Calculated properties

amorphous InGaZnO4 of low density (4.75 g/cm³), O atom (neighbours Ga at 1.86 Å (which has 4 O), In at 2.09 Å (5 O), In at 2.21 Å (6 O)), defect-free, quenched sample 8, 1 eV broadening, energy scale calibrated to ZnO's measured peak | LAK with a full core hole on r²SCAN geometries (remark: such values missed their lab check; a learned potential made the glass) | photon energy at which the O K-edge absorption cross section first reaches 0.25 Mb 531.40 eV | center of mass of the O K-edge XAS spectrum between 528 and 548 eV 538.13 eV | O K-edge XANES peak energy (peak 1 of 2) 534.3 eV | O K-edge absorption peak energy (2nd of 2 peaks) 538.3 eV
amorphous indium gallium zinc oxide with an atomic ratio of In:Ga:Zn = 1:2:1, O atom (of a hydroxyl; neighbours Ga at 1.87 Å (which has 4 O), Zn at 2.02 Å (4 O); H at 0.970 Å; 0.97 Å from the defect) at interstitial H (charge +1; as a hydroxyl; nearest metals Ga at 2.5 Å, Zn at 2.5 Å, Zn at 2.6 Å, In at 2.8 Å and Ga at 3.0 Å), 1 eV broadening, energy scale calibrated to ZnO's measured peak | LAK with a full core hole on r²SCAN geometries (remark: such values missed their lab check; a learned potential made the glass) | photon energy at which the O K-edge absorption cross section first reaches 0.25 Mb 533.73 eV | center of mass of the O K-edge XAS spectrum between 528 and 548 eV 539.50 eV | O K-edge XANES peak energy (peak 1 of 2) 536.2 eV | O K-edge absorption peak energy (2nd of 2 peaks) 539.1 eV
amorphous In-Zn-O with In:Zn = 5:1, O atom (neighbours In at 2.07 Å (which has 5 O), In at 2.10 Å (5 O), In at 2.12 Å (6 O), Zn at 2.19 Å (4 O)), defect-free, quenched sample 4, 1 eV broadening, energy scale calibrated to ZnO's measured peak | r²SCAN with a full core hole (remark: such values missed their lab check; a learned potential made the glass) | photon energy at which the O K-edge absorption cross section first reaches 0.25 Mb 531.81 eV | center of mass of the O K-edge XAS spectrum between 528 and 548 eV 538.61 eV | O K-edge XANES peak energy (peak 1 of 2) 533.7 eV | O K-edge absorption peak energy (2nd of 2 peaks) 539.3 eV
amorphous Ga-Zn-O with Ga:Zn = 5:1, O atom (neighbours Ga at 1.75 Å (which has 4 O), Ga at 1.78 Å (4 O)), defect-free, quenched sample 5, 1 eV broadening, energy scale calibrated to ZnO's measured peak | r²SCAN with half a core hole (remark: such values missed their lab check; a learned potential made the glass) | photon energy at which the O K-edge absorption cross section first reaches 0.25 Mb 531.73 eV | center of mass of the O K-edge XAS spectrum between 528 and 548 eV 538.94 eV | O K-edge XANES peak energy (peak 1 of 5) 534.6 eV | O K-edge absorption peak energy (2nd of 5 peaks) 536.7 eV | O K-edge absorption peak energy (3rd of 5 peaks) 540.3 eV | O K-edge XANES peak energy (peak 4 of 5) 544.3 eV
amorphous Ga-Zn-O with Ga:Zn = 1:1, O atom (neighbours Ga at 1.84 Å (which has 4 O), Ga at 1.85 Å (4 O), Ga at 2.01 Å (5 O)), defect-free, quenched sample 4, 1 eV broadening, energy scale calibrated to ZnO's measured peak | r²SCAN with a full core hole (remark: such values missed their lab check; a learned potential made the glass) | photon energy at which the O K-edge absorption cross section first reaches 0.25 Mb 532.98 eV | center of mass of the O K-edge XAS spectrum between 528 and 548 eV 538.74 eV | O K-edge XANES peak energy (peak 1 of 2) 535.1 eV | O K-edge absorption peak energy (2nd of 2 peaks) 538.1 eV
amorphous In-Ga-Zn oxide (In:Ga:Zn = 10:1:1), O atom (neighbours In at 2.04 Å (which has 6 O), In at 2.05 Å (5 O), In at 2.11 Å (6 O)), defect-free, quenched sample 5, 1 eV broadening, energy scale calibrated to ZnO's measured peak | r²SCAN with half a core hole (remark: such values missed their lab check; a learned potential made the glass) | photon energy at which the O K-edge absorption cross section first reaches 0.25 Mb 531.27 eV | center of mass of the O K-edge XAS spectrum between 528 and 548 eV 538.61 eV | O K-edge XANES peak energy (peak 1 of 2) 533.6 eV | O K-edge absorption peak energy (2nd of 2 peaks) 539.9 eV
amorphous Ga-Zn-O with Ga:Zn = 2:1, O atom (neighbours Ga at 1.85 Å (which has 4 O), Ga at 1.91 Å (4 O), Zn at 2.07 Å (4 O), Zn at 2.36 Å (5 O)), defect-free, quenched sample 3, 1 eV broadening, energy scale calibrated to ZnO's measured peak | LAK with a full core hole on r²SCAN geometries (remark: such values missed their lab check; a learned potential made the glass) | photon energy at which the O K-edge absorption cross section first reaches 0.25 Mb 532.74 eV | center of mass of the O K-edge XAS spectrum between 528 and 548 eV 538.47 eV | O K-edge XANES peak energy (peak 1 of 3) 534.5 eV | O K-edge absorption peak energy (2nd of 3 peaks) 537.6 eV | O K-edge absorption peak energy (3rd of 3 peaks) 542.7 eV
amorphous In-Ga-Zn oxide (In:Ga:Zn = 3:1:2), O atom (of a hydroxyl; neighbours In at 2.25 Å (which has 5 O), In at 2.27 Å (5 O), In at 2.51 Å (7 O); H at 0.979 Å; 0.98 Å from the defect) at interstitial H (charge +1; as a hydroxyl; nearest metals Zn at 2.5 Å, In at 2.5 Å, In at 2.8 Å, In at 2.9 Å and Ga at 2.9 Å), 1 eV broadening, energy scale calibrated to ZnO's measured peak | LAK with a full core hole on r²SCAN geometries (remark: such values missed their lab check; a learned potential made the glass) | photon energy at which the O K-edge absorption cross section first reaches 0.25 Mb 532.79 eV | center of mass of the O K-edge XAS spectrum between 528 and 548 eV 538.95 eV | O K-edge XANES peak energy (peak 1 of 2) 535.3 eV | O K-edge absorption peak energy (2nd of 2 peaks) 538.9 eV
amorphous In-Ga-O with In:Ga = 1:2, O atom (neighbours Ga at 1.82 Å (which has 4 O), In at 2.13 Å (5 O), In at 2.15 Å (6 O)), defect-free, quenched sample 2, 1 eV broadening, energy scale calibrated to ZnO's measured peak | LAK with a full core hole on r²SCAN geometries (remark: such values missed their lab check; a learned potential made the glass) | photon energy at which the O K-edge absorption cross section first reaches 0.25 Mb 531.97 eV | center of mass of the O K-edge XAS spectrum between 528 and 548 eV 538.59 eV | O K-edge XANES peak energy (peak 1 of 2) 533.3 eV | O K-edge absorption peak energy (2nd of 2 peaks) 539.9 eV
amorphous In-Ga-O with In:Ga = 1:5, O atom (neighbours Ga at 1.87 Å (which has 4 O), Ga at 1.94 Å (5 O), Ga at 1.96 Å (5 O)), defect-free, quenched sample 7, 1 eV broadening, energy scale calibrated to ZnO's measured peak | LAK with a full core hole on r²SCAN geometries (remark: such values missed their lab check; a learned potential made the glass) | photon energy at which the O K-edge absorption cross section first reaches 0.25 Mb 532.50 eV | center of mass of the O K-edge XAS spectrum between 528 and 548 eV 538.66 eV | O K-edge XANES peak energy (peak 1 of 3) 534.9 eV | O K-edge absorption peak energy (2nd of 3 peaks) 540.7 eV | O K-edge absorption peak energy (3rd of 3 peaks) 543.1 eV
amorphous In-Ga-Zn oxide (In:Ga:Zn = 1:4:1), O atom (neighbours Ga at 1.83 Å (which has 4 O), Zn at 1.88 Å (4 O), In at 2.15 Å (6 O)), defect-free, quenched sample 8, 1 eV broadening, energy scale calibrated to ZnO's measured peak | LAK with a full core hole on r²SCAN geometries (remark: such values missed their lab check; a learned potential made the glass) | photon energy at which the O K-edge absorption cross section first reaches 0.25 Mb 532.41 eV | center of mass of the O K-edge XAS spectrum between 528 and 548 eV 538.48 eV | O K-edge XANES peak energy (peak 1 of 4) 534.2 eV | O K-edge absorption peak energy (2nd of 4 peaks) 536.0 eV | O K-edge absorption peak energy (3rd of 4 peaks) 537.9 eV | O K-edge XANES peak energy (peak 4 of 4) 546.3 eV
amorphous In-Ga-Zn oxide (In:Ga:Zn = 2:3:1), O atom (neighbours Ga at 1.82 Å (which has 4 O), Ga at 1.84 Å (4 O), Zn at 2.09 Å (5 O)), defect-free, quenched sample 5, 1 eV broadening, energy scale calibrated to ZnO's measured peak | r²SCAN with a full core hole (remark: such values missed their lab check; a learned potential made the glass) | photon energy at which the O K-edge absorption cross section first reaches 0.25 Mb 532.37 eV | center of mass of the O K-edge XAS spectrum between 528 and 548 eV 538.91 eV | O K-edge XANES peak energy (peak 1 of 4) 534.8 eV | O K-edge absorption peak energy (2nd of 4 peaks) 538.0 eV | O K-edge absorption peak energy (3rd of 4 peaks) 543.0 eV | O K-edge XANES peak energy (peak 4 of 4) 545.9 eV
amorphous In-Ga-Zn oxide (In:Ga:Zn = 1:3:2), O atom (neighbours Zn at 1.98 Å (which has 4 O), Zn at 2.02 Å (5 O), Ga at 2.03 Å (5 O), In at 2.07 Å (4 O)), defect-free, quenched sample 7, 1 eV broadening, energy scale calibrated to ZnO's measured peak | r²SCAN with half a core hole (remark: such values missed their lab check; a learned potential made the glass) | photon energy at which the O K-edge absorption cross section first reaches 0.25 Mb 531.98 eV | center of mass of the O K-edge XAS spectrum between 528 and 548 eV 539.17 eV | O K-edge XANES peak energy (peak 1 of 3) 535.0 eV | O K-edge absorption peak energy (2nd of 3 peaks) 539.7 eV | O K-edge absorption peak energy (3rd of 3 peaks) 543.5 eV
amorphous Ga2O3, O atom (neighbours Ga at 1.83 Å (which has 4 O), Ga at 1.89 Å (6 O), Ga at 2.07 Å (5 O)), defect-free, quenched sample 7, 1 eV broadening, energy scale calibrated to ZnO's measured peak | LAK with a full core hole on r²SCAN geometries (remark: such values missed their lab check; a learned potential made the glass) | photon energy at which the O K-edge absorption cross section first reaches 0.25 Mb 532.20 eV | center of mass of the O K-edge XAS spectrum between 528 and 548 eV 538.93 eV | O K-edge XANES peak energy (peak 1 of 3) 534.1 eV | O K-edge absorption peak energy (2nd of 3 peaks) 539.5 eV | O K-edge absorption peak energy (3rd of 3 peaks) 546.4 eV
amorphous In-Zn-O with In:Zn = 1:5, O atom (neighbours Zn at 1.92 Å (which has 4 O), Zn at 2.01 Å (4 O), Zn at 2.07 Å (4 O), Zn at 2.12 Å (5 O)), defect-free, quenched sample 6, 1 eV broadening, energy scale calibrated to ZnO's measured peak | r²SCAN with half a core hole (remark: such values missed their lab check; a learned potential made the glass) | photon energy at which the O K-edge absorption cross section first reaches 0.25 Mb 531.78 eV | center of mass of the O K-edge XAS spectrum between 528 and 548 eV 538.68 eV | O K-edge XANES peak energy (peak 1 of 4) 535.1 eV | O K-edge absorption peak energy (2nd of 4 peaks) 537.6 eV | O K-edge absorption peak energy (3rd of 4 peaks) 543.5 eV | O K-edge XANES peak energy (peak 4 of 4) 547.1 eV
amorphous indium gallium zinc oxide with an atomic ratio of In:Ga:Zn = 1:1:2, O atom (of a hydroxyl; neighbours Zn at 1.97 Å (which has 4 O), Zn at 2.00 Å (4 O), Zn at 2.38 Å (4 O); H at 0.982 Å; 0.98 Å from the defect) at interstitial H (charge +1; as a hydroxyl; nearest metals Zn at 2.3 Å, Zn at 2.4 Å, Ga at 2.8 Å, Zn at 3.1 Å and Ga at 3.2 Å), 1 eV broadening, energy scale calibrated to ZnO's measured peak | LAK with a full core hole on r²SCAN geometries (remark: such values missed their lab check; a learned potential made the glass) | photon energy at which the O K-edge absorption cross section first reaches 0.25 Mb 533.18 eV | center of mass of the O K-edge XAS spectrum between 528 and 548 eV 539.52 eV | O K-edge XANES peak energy (peak 1 of 2) 536.8 eV | O K-edge absorption peak energy (2nd of 2 peaks) 541.2 eV